Calculated properties

optB88-vdW predicts that a neutral vacancy on the O sublattice in strontium platinum oxide (SrPt2O6) (P-31m, No. 162) (27-atom simulation cell) has a density of states within about 0.4 eV of the Fermi level of 0.739 states/eV per atom.
GGA-PBEsol predicts that a neutral Ru-on-Ir antisite in RuIrCo (I4mm) (27-atom cell) has a density of states within about 0.4 eV of the Fermi level of 1.225 states/eV per atom and a spin polarisation near the Fermi level of -3.85 %.
r²SCAN predicts that a neutral vacancy on the Fe sublattice (site 2 of 4) in MgSc3Fe8 intermetallic (R3m, No. 160) (36-atom simulation cell) has a density of states within about 0.4 eV of the Fermi level of 0.793 states/eV per atom, a spin polarisation near the Fermi level of -39.09 %, a net spin moment of the cell of 42.94 μB and a largest spin moment on one atom of 2.340 μB.
WC gives Fe2Co3Pd (P3m1) a density of states within about 0.4 eV of the Fermi level of 1.278 states/eV per atom, a spin polarisation near the Fermi level of -36.88 % and a largest spin moment on one atom of 2.614 μB.
r²SCAN gives HfZrAl4 (F-43m) a density of states within about 0.4 eV of the Fermi level of 0.329 states/eV per atom.
HSE gives a Zn substitutional on Al in Hf2PtAl2 intermetallic (P4/mbm, No. 127) (sublattice concentration 1/16) a density of states within about 0.4 eV of the Fermi level of 0.287 states/eV per atom.
HSE gives a neutral Al vacancy (next to 2 Al and 10 Ni) in Ni7Al3 (C2/m) (30-atom cell) a density of states within about 0.4 eV of the Fermi level of 0.510 states/eV per atom.
optB88-vdW gives an As substitutional on Sb in zirconium iridium antimonide (Zr6IrSb2) (P-62m, No. 189) (As doping level: 25%) a density of states within about 0.4 eV of the Fermi level of 0.837 states/eV per atom.